Calculated properties

RPBE//rev-vdW-DF2 predicts that CH3N(CH2)CH2CH2N adsorbed on Al-terminated Ni2Al3(10-11) (remark: the same calculation in rev-vdW-DF2 missed its lab check) has an E_form (ref. CH₄(g), NH₃(g), H₂(g)) of 3.83 eV.

RPBE//rev-vdW-DF2 predicts that SiH3SiHSiH3 adsorbed on Si-terminated HfSi(210) (axes b < c < a) (remark: the same calculation in rev-vdW-DF2 missed its lab check) has an energy of formation from SiH₄(g) and H₂(g) of -0.80 eV.

optB88-vdW//rev-vdW-DF2 gives SiHCl2 adsorbed on Ru/Si-terminated CsCl-type RuSi(110) precovered with 6.2 CO per nm² (0.97 nm² surface supercell) (remark: the same calculation in rev-vdW-DF2 missed its lab check on clean surfaces) an E_form (ref. HCl(g), SiH₄(g), H₂(g)) of -2.80 eV and a coverage-induced change in adsorption energy from the clean surface (positive if weaker) of 0.26 eV.

HSE06 hybrid DFT predicts that interstitial Cl in amorphous InGaZnO4 of low density (5.24 g/cm³) (at a site where it rests at charge -1 as a chloride ion, with Cl bonded to In at 2.60 Å, Fermi level at the conduction band minimum, against ½Cl2) (remark: a learned potential made the glass; not checked against measurements; one site in one model) has a formation energy at charge -1 of -1.18 eV.

HISS gives H interstitial near the Si(001) interface with Al₂O₃ (0.0 Å into the amorphous Al2O3 from interface 2, the lower (001) face of Si against Al2O3, bonded to 1 Si at charge +1, bonded to 1 Si at charge -1, Fermi level at the VBM of Si, against H2 molecules) (remark: one site in one model; its rebonding leaves an atom further out short of a bond; not checked against measurements) a formation energy of the defect with charge q = 0 of 1.27 eV.

RPBE//rev-vdW-DF2 predicts that CH₂CH₂I adsorbed on Ir(111) already carrying 7.8 Cl adatoms per square nanometre (1.03 nm² surface supercell) (remark: the same calculation in rev-vdW-DF2 missed its lab check on clean surfaces; the search may have missed a lower arrangement of the layer) has an E_form (ref. CH₄(g), HI(g), H₂(g)) of 3.49 eV and a coverage-induced change in adsorption energy from the clean surface (positive if weaker) of 1.70 eV.

RPBE//rev-vdW-DF2 gives SiH3SiHSiH3 adsorbed on Si-terminated C54-TiSi2(111) precovered with 3.9 (Cp) per nm² (1.82 nm² surface supercell) (remark: the same calculation in rev-vdW-DF2 missed its lab check on clean surfaces; the layer rearranges into a higher form than its reference, and a lower one may exist; the layer has a lower arrangement that the search missed) an energy of formation from SiH₄(g) and H₂(g) of 2.38 eV.

RPBE//rev-vdW-DF2 predicts that Ti(CH2)(CH3)Cp2 adsorbed on Si/Ti-terminated Ti5Si3(0001) (remark: the same calculation in rev-vdW-DF2 missed its lab check; a bond is so stretched that an adsorbate may be little more than its pieces; the program warned about an electronic state; an adsorbate's ring lies on the surface, and has nearly left its metal) has a formation energy referenced to solid Ti and gas-phase CH₄ and H₂ of 13.71 eV.

HISS gives a single O vacancy near where Al₂O₃ meets the As-terminated (001) face of In₀.₅Ga₀.₅As (1.3 Å into the amorphous Al2O3 from interface 2, the lower As-terminated (001) face of In0.5Ga0.5As against Al2O3, at a site bonded to 3 Al, Fermi level at the VBM of In0.5Ga0.5As, against O2 molecules) (remark: one site in one model; includes a wider rearrangement of the stack; not converged with the cell's size; not checked against measurements) a formation energy of the defect with charge q = 0 of 5.91 eV.

rev-vdW-DF2 predicts that atomic N adsorbed on Al/Sc-terminated Al₃Sc(111) precovered with 12.1 N per nm² (1.16 nm² surface supercell) (remark: this method missed its lab check on clean surfaces; the surface itself rearranges; the layer rearranges into a lower form than its reference; the layer has a lower arrangement that the search missed; may include a further rebuilding of the surface) has an energy of formation from NH₃(g) and H₂(g) of -1.61 eV and a coverage-induced change in adsorption energy from the clean surface (positive if weaker) of -1.25 eV.

r²SCAN+rVV10//rev-vdW-DF2 gives CH₂NH₂ on the Al/Cu-terminated η2-CuAl(001) surface, with a the longest and b the shortest cell axis (remark: the same calculation in rev-vdW-DF2 missed its lab check) an E_form (ref. CH₄(g), NH₃(g), H₂(g)) of -0.12 eV.

r2SCAN meta-GGA predicts that interstitially incorporated C close to where the Al₂O₃ film meets the 4H-SiC(0001) substrate (0.5 Å into the amorphous Al2O3 from interface 2, the C face, (000-1), of 4H-SiC against Al2O3, bonded to 1 C + 3 Si at charge +2, bonded to 2 Al + 1 C + 1 Si at charge -4, Fermi level at the VBM of 4H-SiC, against graphite) (remark: one site in one model; includes a wider rearrangement of the stack; involves a charge that breaks a bond of the interface's own; the defect moves or rebonds away from this site; not checked against measurements) has a formation energy of the defect with charge q = -4 of 8.96 eV.